DFT results

Task: estimate the r²SCAN result for the (100) SrPtGe3 surface (space group I4mm) (SrPtGe3 termination above SrPtGe3).
Answer: surface formation energy 0.79 J/m2

Q: What does r²SCAN give for the (10-1) GdTa3O9 surface (space group P21/m) (Gd termination above 2 O)?
A: The surface formation energy is 1.20 J/m2.

Task: estimate the r²SCAN result for the (100) surface of CaPt2Ge2 (space group P4/nmm) (ending in CaPt2Ge2 over CaPt2Ge2).
Answer: surface formation energy 0.85 J/m2

Q: What does r2SCAN+rVV10 give for the (100) Cs2Nb3O5Cl7 surface (space group C2/c) (Cs termination above 3 Cl)?
A: The surface formation energy is 0.19 J/m2.

Task: estimate the r2SCAN+rVV10 result for the (010) BaPd2Bi2 surface (space group P21/m) (BaPd2Bi2 termination above BaPd2Bi2).
Answer: surface formation energy 0.83 J/m2

Task: estimate the r2SCAN+U+rVV10 result for the (101) CoPO3F·3H2O surface (space group P-1) (2 H (out of OH2) termination above O, FH, O (out of OH2) and OH).
Answer: surface formation energy 0.39 J/m2

Task: estimate the r²SCAN result for the (0001) Hf4NbC5 surface (space group R-3m) (a half-occupied layer of Nb termination above C).
Answer: surface formation energy 3.95 J/m2

Q: What does r2SCAN+rVV10 give for the (10-4) BiN2F3 surface (space group P21/m) (3 F (out of BiN2F3) termination above BiN2 (out of BiN2F3) and BiN2F3)?
A: The surface formation energy is 0.23 J/m2.